galenobismutite (PbBi₂S₄) by HSEsol -> theoretical least direct gap 1.55 eV, density 7.32 g/cm³, energy above competing phases 2 meV/atom [experiment: density = 7.136 g/cm³ (galenobismutite, polycrystal)]
triclinic BONH₂ in #1 by DFT (r2SCAN) -> formation energy -1.21 eV per atom
Bi24V2O41 in P222, (011) surface by DFT (r2SCAN) -> surface energy 0.60 J/m²
NbMo2Al in Ama2 by DFT (r2SCAN) -> formation energy -0.27 eV per atom
orthorhombic SiN in #61 by r2SCANh -> theoretical band gap 3.33 eV
tetragonal Sr₃Sn₂O₅S₂ in #139 by hybrid DFT (HSE06) -> theoretical least direct gap 2.27 eV
Ac2Te3S2 in Cmcm by DFT (r2SCAN) -> plasma frequency along a 7.23 eV, plasma frequency along b 0.13 eV, plasma frequency along c 7.15 eV
tetragonal Hf₃Ge in #86 by DFT (r2SCAN) -> density 12.47 g/cm³, energy above competing phases 19 meV/atom, cohesive energy 6.26 eV/atom, states at Fermi level 0.76 per eV per atom